Calculations on aqueous-phase Ge(OH)2F-GeH3 (bond at the dash intact, prior to any attack) with B3LYP-D4/C-PCM yield a Ge-Ge bond distance (bond to the leaving group) of 2.443 Å.
With B3LYP-D4/C-PCM, we obtain for the third transition state in the aqueous oxidation of the Ge-Ge bond of GeH(GeH3)(OH)-GeH3 (a cluster model of germanium) by H2O2 with HCl (3 further explicit waters, etchant at 1 mol/L, its parts already together, multistep oxidation; at this point: 2 Ge-O bonds form, Ge-Ge breaks, O-O breaks and H transfer) a Ge-Ge bond distance (bond to the leaving group) of 2.532 Å, an absolute value of the imaginary frequency of 494 1/cm, a germanium–oxygen separation along the forming bond of 3.106 Å and a ∠(forming bond, bond to LG) of 98 °.
Calculations on the first transition state in the aqueous cleavage of the Ge-Ge bond of Ge(GeH3)2(OH)-GeH3 (a cluster model of germanium) by water (helped by H3PO4) (3 further explicit waters, etchant at 1 mol/L, direct path with no adduct; at this point: Ge-O forms, Ge-Ge breaks and 2 H transfers) with B3LYP-D4/C-PCM yield a Ge-Ge bond distance (bond to the leaving group) of 3.421 Å, an absolute value of the imaginary frequency of 52 1/cm, a germanium–oxygen separation along the forming bond of 1.849 Å and a ∠(forming bond, bond to LG) of 162 °.
With B3LYP-D4/C-PCM, we obtain for the intermediate in the aqueous cleavage of the Ge-Ge bond of Ge(GeH3)3-GeH3 (a cluster model of germanium) by water (helped by NH3) (3 further explicit waters, etchant at 1 mol/L, direct path with no adduct; at this point: with the bond broken and a new group on the center) a Ge-Ge bond distance (bond to the leaving group) of 4.175 Å, a length of the new Ge-O bond of 1.862 Å and a ∠(new ligand–central atom–leaving group) of 51 °.
With B3LYP-D4/C-PCM, we obtain for the first transition state in the aqueous cleavage of the Ge-Ge bond of Ge(GeH3)(OH)2-GeH3 (a cluster model of germanium) by OH⁻ (no further explicit waters, etchant at 1 mol/L, associative path; at this point: Ge-O forms and H transfer) a Ge-Ge bond distance (bond to the leaving group) of 2.438 Å, an absolute value of the imaginary frequency of 96 1/cm, a germanium–oxygen separation along the forming bond of 2.663 Å and a ∠(forming bond, bond to LG) of 83 °.
With B3LYP-D4/C-PCM, we obtain for the transition state in the aqueous oxidation of the Ge-Ge bond of GeH(GeH3)2-GeH3 (a cluster model of germanium) by H2O2 with HCl (3 further explicit waters, etchant at 1 mol/L, its parts already together, one-step oxidation; at this point: 2 Ge-O bonds form, Ge-Ge breaks, O-O breaks and H transfer) a Ge-Ge bond distance (bond to the leaving group) of 2.566 Å, an absolute value of the imaginary frequency of 550 1/cm, a germanium–oxygen separation along the forming bond of 2.463 Å and a ∠(forming bond, bond to LG) of 60 °.
Calculations on the second intermediate in the aqueous cleavage of the Ge-Ge bond of Ge(GeH3)(OH)2-GeH3 (a cluster model of germanium) by OH⁻ (1 further explicit water, etchant at 1 mol/L, associative path; at this point: with the bond broken and a new group on the center) with B3LYP-D4/C-PCM yield a Ge-Ge bond distance (bond to the leaving group) of 4.147 Å.
Calculations on the intermediate in the aqueous cleavage of the Ge-Ge bond of GeH2(GeH3)-GeH3 (a cluster model of germanium) by water (6 further explicit waters, in pure water, direct path with no adduct; at this point: with the bond broken and a new group on the center) with B3LYP-D4/C-PCM yield a Ge-Ge bond distance (bond to the leaving group) of 4.516 Å, a length of the new Ge-O bond of 1.899 Å and a ∠(new ligand–central atom–leaving group) of 35 °.